Computed values

B27 titanium monosilicide, P = 7.5 GPa; PBE; density of states within about 0.2 eV of the Fermi level 0.277 states/eV per atom
monoclinic Y3Ir2Ga2Sb2 (space group #12), +1.5% [001] uniaxial strain, lateral dimensions fixed; PBEsol; density of states within about 0.2 eV of the Fermi level 0.466 states/eV per atom; energy relative to the unstrained cell 2.263 meV/atom; uniaxial stress, positive in tension 2.635 GPa